Computed values

crystal	system	method	remark	ΔE_ads (negative for stable adsorption) [eV]
CH3CH(CH3)OH* on Ru(0001) with C5H5 preadsorbed at 1.9 nm⁻²	surface cell area 1.59 nm²	optB88-vdW//rev-vdW-DF2	the same calculation in rev-vdW-DF2 missed its lab check on clean surfaces	-0.80
AlH3(N(CH3)3) adsorbed on Ir(111) precovered with 1.9 hfac per nm²	1.61 nm² cell, hfac: hexafluoroacetylacetonate	r2SCAN+rVV10//rev-vdW-DF2	the same calculation in rev-vdW-DF2 missed its lab check on clean surfaces; it may split as it lands	-5.73